Simulation summary

formula	space group	method	result
chalcopyrite MgSnP₂	-	r2SCAN's bands fitted to HSE06's (with spin-orbit coupling)	HSE06+SOC band gap of the bands used 2.15 eV
monoclinic Ba₂YF₇	No. 15	DFT (r2SCAN)	crystallographic density Dx 5.45 g/cc; energy relative to competing phases 39 meV atom⁻¹; cohesion energy 5.73 eV atom⁻¹